Calculated properties

fluorinated m-HfO2 (001) slab, 7.6 bridging F/nm², then 0.9/nm² O each exchanged for 2 F, recoil ejection of HfF from the surface, collective outward-normal kick to HfF, 3 Hf-O and 3 Hf-F surface bonds, Hf 1.70 Å below the highest atom, 1.06 nm² cell, 0 K
functional: DFT-r2SCAN
mean length of its Hf-O bonds to the surface (before the kick): 2.19 Å
mean length of its Hf-F bonds to the surface (before the kick): 2.09 Å
Hf-F bond length within the group (before the kick): 1.90 Å
total Bader charge of the group (before the kick): 2.07 e
Bader charge of the kicked Hf (before the kick): 2.74 e
mean Bader charge of the F bonded to it (before the kick): -0.73 e